Simulation summary

Crystal & Space group & expt. & Theory & G-modulus [GPa] & Young's modulus [GPa] \\
\hline
IrPd11Au4Sn10Sb6 & P-3m1 & - & LDA & 34 & 94 \\
AlNbCl8 & C2/m & - & r2SCAN+rVV10 & 6 & 14 \\
ScZrBi$_2$ & P$\bar{6}$m2, No. 187 & - & r2SCAN+rVV10 & 38 & 97 \\
TiPd5Te & P4/mmm & - & r2SCAN & 39 & 107 \\
SrAl$_2$C$_2$ & P$\bar{3}$m1, No. 164 & - & r2SCAN & 108 & 250 \\
CaLaAlTiO$_6$ & Pc, No. 7 & - & r2SCAN & 112 & 282 \\
Hf5Ir3B & P63/mcm & - & PBEsol & 37 & 104 \\
rock-salt hafnium nitride & Fm$\bar{3}$m, No. 225 & shear modulus 202 GPa (cubic), Young's modulus 464 GPa (NaCl type) & PBEsol & 167 & 419 \\